Formula, System, Functional, Remark, "Segregation energy, E_seg, with the solute at an interstitial site in bulk IrAl as reference (negative for attraction) [eV]"
interstitial N at the coincidence interface of IrAl(110) with O-terminated α-quartz SiO₂(0001), "lowest-energy interstitial site, 1 solute per 1.27 nm², 10:6 surface-cell coincidence, twist 0°, SiO₂ strain 1.4% and -0.6%", DFT (r2SCAN), "not checked against measurements; an idealized interface, with no sites tried inside the SiO2; the partner has distorted; the host has moments that may be an artifact", -3.55